Calculated properties

* YTi2N3 (I4/mmm, No. 139): PBEsol (remark: without LO-TO splitting) highest phonon wavenumber at q = 0 (without LO–TO splitting) 606 cm^-1